First-principles data

Within HSE, Ti3CrCuTe8 (R3m) is found to have a formation energy from the elements of -0.69 eV per atom.

BaAg$_{2}$SiSe$_{2}$Te$_{2}$ (Fmm2) was studied in r²SCAN, where its formation energy from the elements equals -0.77 eV per atom.

A freestanding sheet of AlGeTe$_{3}$ (P-31m) (1 layer) was studied in rVV10, where its formation energy from the elements equals -0.12 eV per atom.

GaAl$_{3}$AsSb$_{3}$ (P3m1) was studied in r²SCAN, where its formation energy from the elements equals -0.28 eV per atom.

YHf4Co5 (P4/mmm) was studied in HSE (remark: doubtful: it includes the strain energy of another functional's geometry), where its formation energy from the elements equals -0.51 eV per atom.

Within PET-OMat-S (machine-learned potential), Cd3SSeTe (#9) is found to have a formation energy from the elements of -0.56 eV per atom.

Within DFT-LDA, BaSrMn2F12 (R-3m) (remark: doubtful: it includes the strain energy of another functional's geometry) is found to have a formation energy from the elements of -3.18 eV per atom.

LaNiRuGe$_{2}$ (I-4m2) was studied in GGA-PBEsol, where its formation energy from the elements equals -0.66 eV per atom.

BaSeS (Cmcm) was studied in PET-OMat-S+D3(BJ) (machine-learned potential), where its formation energy from the elements equals -1.45 eV per atom.

Within r²SCAN, Ti2Ge (P63/mmc) is found to have a formation energy from the elements of -0.62 eV per atom.

Within GGA-PBEsol, Fe$_{2}$HfF$_{8}$ (I-42m) is found to have a formation energy from the elements of -2.68 eV per atom.

NdZnAsO (P4/nmm) was studied in r²SCAN (remark: doubtful: it includes the strain energy of another functional's geometry), where its formation energy from the elements equals -1.89 eV per atom.